First-principles data

rock-salt GaTe (Fm-3m); SevenNet-0 (machine-learned potential); energy of formation -0.20 eV/atom; vs lab value: GaTe (C2/m): formation enthalpy -78.8 kJ/mol, or -0.40835 eV/atom (298 K, calorimetry)
CsKRbAu3As2 (R3m), 1 + 1 superlattice; PET-OMAD-S+D3(BJ) (machine-learned potential); energy of formation -0.43 eV/atom
ScCo2AlGa (Cmmm), 1 + 1 superlattice; PET-OMat-S (machine-learned potential); energy of formation -0.30 eV/atom
AgAlGaS3Br (Pm, No. 6), 2 + 2 superlattice; r2SCAN; energy of formation -0.92 eV/atom
Ba2SrMgSe4 (P2/m, No. 10); r2SCAN; energy of formation -2.05 eV/atom
Ag3Sn (I4/mmm, No. 139); mBEEF (remark: doubtful: it includes the strain energy of another functional's geometry); energy of formation -0.02 eV/atom; vs lab value: Ag3Sn (Pmmn): formation enthalpy -16.8 kJ/mol (298 K)
Hg5ZnSeSTe4 (P3m1, No. 156), 1 + 1 superlattice; SCAN (remark: doubtful: it includes the strain energy of another functional's geometry); energy of formation -0.21 eV/atom
ZrMnGaC (P-6m2, No. 187); MS1 (remark: doubtful: it includes the strain energy of another functional's geometry); energy of formation -0.34 eV/atom